monolayer of MoS2, with one top S in 16 missing, recoil ejection of S from the surface, kick along the outward normal to the S atom, which has 3 S-Mo bonds to the surface and is outermost, 1.40 nm² cell at 0 K, one trajectory after a recoil of 6.603 eV by r²SCAN molecular dynamics => rise of the S (at 8.73 fs) 0.53 Å, rise of the S (at 19.5 fs) 1.05 Å, rise of the S (at 34.84 fs) 1.57 Å, rise of the S (at 54.41 fs) 2.01 Å, rise of the S (at 84.14 fs) 2.54 Å